Computed values

r2SCAN+rVV10, from the optical spectrum gives Hf$_4$CO (R$\bar{3}$m, rhombohedral) a Drude plasma frequency of 3.59 eV. r2SCAN+rVV10, from the optical spectrum predicts that Ta7W (R-3m) has a Drude plasma frequency of 7.75 eV. r2SCAN, from the optical spectrum gives VMoAs$_2$ (vanadium molybdenum arsenide) (Pmc2$_1$, orthorhombic) a Drude plasma frequency of 1.20 eV. PBEsol, from the optical spectrum gives Ba3Pd2Au3 (Cmcm) (wavelength: 633, thickness: 10) a Drude plasma frequency of 2.47 eV. r2SCAN, from the optical spectrum gives Nb$_3$WTe$_2$S$_6$ (Imm2, orthorhombic) a Drude plasma frequency of 2.27 eV. r2SCAN, from the optical spectrum gives Hf3Co2Si3 (Cmcm) a Drude plasma frequency of 2.84 eV. r2SCAN, from the optical spectrum predicts that Zr2SiSb3 (P-4m2) has a Drude plasma frequency of 3.41 eV. r2SCAN, from the optical spectrum gives La2Ni2In (P4/mbm) a Drude plasma frequency of 3.61 eV. r2SCAN, from the optical spectrum gives Zr$_6$RuO (zirconium ruthenium oxide) (R$\bar{3}$, rhombohedral) a Drude plasma frequency of 2.74 eV. r2SCAN, from the optical spectrum gives SmTaN2 (Pnma) a Drude plasma frequency of 2.58 eV. r2SCAN+rVV10, from the optical spectrum predicts that Sc$_2$NiSi (scandium nickel silicide) (P2$_1$/m, monoclinic) has a Drude plasma frequency of 1.90 eV. r2SCAN, from the optical spectrum gives Pd3Se2 (R32) a Drude plasma frequency of 3.42 eV.